r²SCAN+rVV10 gives the (1 0 0) face of MgPb (Pmma) (13.3 Å slab) an electron work function of 3.83 eV. DFT-PBE gives the (1 0 0) face of PbS₂ (I4/mcm) (12.1 Å slab) (remark: doubtful: it includes the strain energy of another functional's geometry) a γ_surf of 0.31 J/m^2. rVV10 gives a two-dimensional crystal of H₄FeMnO₄ (P2/m) (1L) (remark: not the ground state) an electron work function of 2.02 eV. DFT-PBE gives the (1 1 0) face of MgO (7.5 Å slab) an average nearest-neighbour interatomic distance of 2.052 Å, a film thickness (nucleus to nucleus) of 5.918 Å and a minimum distance between any two atoms of 2.022 Å. PET-OMAD-S+D3(BJ) (machine-learned potential) predicts that TiSn₂S₆ (C2/m) has a frequency of the lowest Γ-point optical mode (negative values denote imaginary frequencies) of 43.77 cm⁻¹. RPBE gives a (112̄0)-oriented film of ScInN₂ (approx. thickness 7 Å, Y instead of the outermost Sc) an E_vac − E_VBM of 4.07 eV. SevenNet-l3i5 (machine-learned potential) gives the (0 1 0) face of Mg₂SnS₃ (Immm) (8.2 Å slab) a γ_surf of 0.20 J/m^2. PBE+D3(BJ) gives Cu₄InGa₃O₈ (P3̄m1) a calculated maximum gap around the Fermi energy of 0.632 eV and a calculated ε(lowest unoccupied) − ε(highest occupied) of 0.632 eV. DFT-r2SCAN gives BaCaGa₄P₄ (P3̄m1) (remark: doubtful: it includes the strain energy of another functional's geometry) a ΔHf of -0.77 eV/atom. HSE06@PBE gives the (1 0 0) face of cotunnite-type BaH₂ (9.9 Å slab) an E_vac − E_VBM of 5.44 eV. PBE0 gives T2-MgAl₂C₂ a calculated maximum gap around the Fermi energy of 3.280 eV and a calculated ε(lowest unoccupied) − ε(highest occupied) of 3.280 eV. DFT-PBE gives Ag₅InSn₂ (Pmm2) a lattice constant a of 4.873 Å, a b lattice parameter of 6.385 Å and a cell length c of 5.314 Å. PET-OMAD-S (machine-learned potential) predicts that Li₄Ag₂PbBi (R3m) has a ΔHf of -0.32 eV/atom. WC predicts that the (001) surface of rock-salt PbTe (Fm-3m) (9.7 Å film) has an E_vac − E_VBM of 4.52 eV. When PbTe (Fm-3m) is measured, the ionisation energy is 4.9 eV (photoemission threshold). r²SCAN+D4 predicts that the (1 1 0) face of chalcopyrite AgGaS₂ (I4̄2d) (4.1 Å slab) has a γ_surf of 0.51 J/m^2. DFT-PBEsol predicts that the (1 0 0) face of orthorhombic AgInS₂ (10.5 Å slab) has an electron affinity χ of 4.89 eV. DFT-PBE predicts that the (0001) surface of TaGeSi (P3212) (13.3 Å film) (remark: doubtful: it includes the strain energy of another functional's geometry) has a γ_surf of 1.99 J/m^2. DFT-r2SCAN gives a C atom occupying a B lattice site (C_{B}) in ScRh₃B (Pm3̄m) (x_C = 25%) a lattice constant a of 4.090 Å, an average bond length at the dopant site (6 nearest neighbors) of 2.021 Å and a relative variation of the volume per atom of -0.420 %. rSCAN predicts that Pb₂SnS₃ (P3̄m1) has a calculated maximum gap around the Fermi energy of 0.351 eV and a calculated ε(lowest unoccupied) − ε(highest occupied) of 0.351 eV. optB86b-vdW gives GeSi₂ (C2/m) (remark: doubtful: it includes the strain energy of another functional's geometry) a ΔHf of 0.02 eV/atom. DFT-r2SCAN predicts that a C atom occupying a N lattice site (C_{N}) (site 3 of 5) in Ga₃Al₃N₅P (P3m1) (1/15 substitution) has a N(E) within ~0.4 eV of EF of 0.041 states/eV per atom. DFT (LDA) gives a Cl atom occupying a Br lattice site (Cl_{Br}) in a sheet of MoAsBr (1/12 substitution) (remark: doubtful) an electron affinity χ of 5.32 eV. DFT-r2SCAN predicts that the (110) surface of Ru2GeSi (P4/mmm) (4.2 Å film) has a N(E) within ~0.2 eV of EF of 0.709 states/eV per atom. r²SCAN+rVV10 predicts that Co substituting for Fe in rhombohedral BiFeO3 (R3c) (1 in 6) (remark: doubtful: it includes the strain energy of another functional's geometry) has a substitution energy of 1.54 eV.